Simulation summary

HSE predicts that PbAu₂SiS₄ (I222) has a calculated smallest direct gap of 2.335 eV.
HSE gives MgLi₂GeS₄ (I4̄2m) a calculated smallest direct gap of 3.868 eV.
r²SCAN predicts that LuSbO₄ (P2₁/c) has a calculated smallest direct gap of 3.196 eV.
GLLB-SC predicts that Na₂AuGaF₆ (C2/m) (+1% biaxial strain in the (100) plane) has a calculated smallest direct gap of 5.752 eV.
HSE gives WMnFeAl (F4̄3m) (remark: doubtful) a calculated smallest direct gap of 0.561 eV.
GW (G₀W₀@r2SCAN) gives Pb₄Cd₂TeSSe₄ (C2) (+0.8% biaxial strain in the (100) plane) a calculated smallest direct gap of 1.062 eV.
HSE gives ordered In₀.₆₂₅Ga₀.₃₇₅N (C222) a calculated smallest direct gap of 1.321 eV and a median optical excitation energy of 6.604 eV.
HSE predicts that LiAlSiGeO₆ (P2) (+0.5% biaxial strain in the (010) plane) has a calculated smallest direct gap of 6.450 eV, a harmonic mean of the directional hole effective masses of 2.410 mₑ, a strain energy E_s of 0.222 meV atom⁻¹ and a mean biaxial stress (tension positive) of 0.610 GPa.